{"formula": "orthorhombic ordered Ge0.5Si0.5O2", "sg": "Cmmm", "case": "under 4 GPa pressure", "xc": "PBE", "lowest optical phonon frequency at Γ (imaginary shown as negative) [cm-1]": 179.5, "mean electronic dielectric constant ε_∞": 3.890, "mean long-wavelength refractive index": 1.972}